Computed values

## monoclinic (P21/c) Hf0.5Zr0.5O2 with Ni on 9.38% of the cation sites and compensating vacancies on 4.69% of the O sites, stress-free, one quasi-random Zr15Hf14Ni3O61 cell
DFT (r2SCAN) results
remark: not checked against measurements
smallest pseudocubic lattice constant: 5.144 Å
length of the middle pseudocubic axis: 5.168 Å
longest pseudocubic lattice parameter: 5.314 Å